DFT results

Crystal & Space group & Case & Method & Remark & Result & lab value \\
\hline
WV2Ta3 & Cmmm, no. 65 & - & PBEsol & - & lowest Γ-point phonon frequency excluding acoustic modes (imaginary reported as negative) 106.7 1/cm & - \\
Al4W3Nb & Pm, no. 6 & - & r2SCAN & - & ⟨d⟩ from the W site to its 12 NNs 2.809 angstrom & - \\
LaInS2 & R-3m & - & PBEsol & doubtful: the gap is so narrow that the bands may be crossed or inverted & calculated Eg^dir 0.047 eV & - \\
Zn2SrCl4F2 & C2/m, no. 12 & - & r2SCAN & - & formation energy per atom -2.20 eV/atom & - \\
MgHgTe2 & Pmn21 & - & AM05 & - & bulk modulus K 31 GPa & - \\
Sn2Pb4S2Te3Se & C2, no. 5 & - & PBEsol & doubtful: it relaxed to a cell whose proportions differ from the given one's by over 8% & formation energy per atom -0.40 eV/atom & - \\
ordered Mg0.75Zn0.25Te & P-43m, no. 215 & +3% (111) biaxial strain & r2SCAN & - & static dielectric constant 8.5 & - \\
coesite (silica) & - & -1.2% (100) biaxial strain & PBEsol & - & lowest Γ-point phonon frequency excluding acoustic modes (imaginary reported as negative) 71.83 1/cm; average ε∞ 2.701; static refractive index n(0) averaged over directions 1.643 & unstrained SiO2 (coesite, monoclinic, C2/c): refractive index 1.599 (at 589 nm); unstrained SiO2 (phase not stated): electronic permittivity 2.3 (square of refractive index) \\